Simulation summary

amorphous SiO₂ with a surface OH density of 4.1 nm⁻², etch step (*O)3SiF + CH3F(g) → (*O)2SiF2 + *OCH3 (CH3F breaking the Si-O back bond), Si site with initial bond lengths Si-F 1.58 Å and Si-O 1.60, 1.61, 1.63 Å, breaking the 1.63 Å bond, 1.45 nm² cell by transition-state theory on r2SCAN+rVV10 (remark: this method missed its lab check on barriers; one patch of a glass that a learned potential made; one site of one small amorphous model; the reference surface relaxed to a lower form; the surface is metastable, as it has a lower form) → log10 reaction rate (s⁻¹ per free site, from gas, 1 Torr, 25 °C) -33.2, log10 reaction rate (s⁻¹ per free site, from gas, 1 Torr, 250 °C) -18.0, log10 reaction rate (s⁻¹ per free site, from gas, 1 Torr, 600 °C) -9.6, log base 10 of the per-second reaction rate constant of the adsorbed species at 25 °C -29.8, log base 10 of the per-second reaction rate constant of the adsorbed species at 250 °C -12.0, log base 10 of the per-second reaction rate constant of the adsorbed species at 600 °C -2.5
Cl-terminated Si(111), reaction P(SiH3)3(g) + Cl* → P(SiH3)2* + SiH3Cl(g) (exchange with a surface group; the two bonds swap partners) at a surface Si atom, simulation box cross-sectional area: 1.15 nm2 by transition-state theory on r2SCAN+rVV10 (remark: not checked against measurements) → log10 reaction rate (s⁻¹ per free site, from the gas, 1 Torr, 400 °C) -23.2, log10 reaction rate (s⁻¹ per free site, from the gas, 1 Torr, 600 °C) -18.3, log10 reaction rate (s⁻¹ per free site, from the gas, 1 Torr, 800 °C) -15.2, log10 reaction rate (s⁻¹ per free site, from the gas, 1 Torr, 1000 °C) -13.1, base-10 log of the elementary-step rate constant, in s⁻¹, from the adsorbed initial state at 400 °C -14.5, base-10 log of the elementary-step rate constant, in s⁻¹, from the adsorbed initial state at 600 °C -9.3